DFT results

Crystal  System  Method  Remark  d(Si–Si) at the TS (bond formed) [Å]  d(H–Si) at the TS (bond formed) [Å]  TS bond length of the Si–H bond that is cleaved [Å]  Lower bound on the magnitude of the imaginary frequency at the transition state [cm-1]
clean Si(001)-2×1  reaction Si2H6(g) → Si2H5* + H* (dissociative adsorption) at facing atoms of two dimer rows (bare Si and bare Si), 2.36 nm² cell  r2SCAN+rVV10  the saddle may be that of another motion  3.57  1.77  1.58  52